| formula | space group | theory | result |
|---|---|---|---|
| Ti₆NiIn₂ | P-62m | DFT (r2SCAN) | paramagnetic Curie–Weiss temperature -394 K |
| Y₄SnAsTe₂ | P2/m | r2SCAN+rVV10 | average volume per atom 28 A^3/atom |
| CoSn₂F₁₁ | Ibam | hybrid DFT (HSE06) | computed band gap Eg 3.2 eV |
| ZnGaAl₃ | P2₁/m | DFT (r2SCAN) | main component Vzz of the EFG tensor at Zn -2.21 ×10²¹ V/m²; asymmetry parameter η of the Zn EFG tensor 0.16; magnitude of CQ(Zn) 6.52 MHz; highest pure quadrupole resonance frequency of zinc 1.95 MHz; main component Vzz of the EFG tensor at Ga -2.05 ×10²¹ V/m²; asymmetry parameter η of the Ga EFG tensor 0.13 |
| Sr₃Pt₂Sb₃ | Cmcm | r2SCAN+rVV10 | abs. cross section per particle volume (small sphere in water, 400–700 nm) 15 μm²/μm³; abs. cross section per particle volume (small sphere in water, 700–1350 nm) 6.6 μm²/μm³ |
| Rh₁₂Ir₃Pt | P4/mmm | DFT (r2SCAN) | enthalpy of formation 0.0 eV atom⁻¹ |
| Mg₂Pd₃Au₄ | C2/m | DFT (r2SCAN) | real part of the dielectric function at 633 nm -7.2; imaginary part of the relative permittivity at 633 nm 14 |
| Sr₂Pt(OH)₈ | P2₁/c | hybrid DFT (HSE06) | computed band gap Eg 4.6 eV |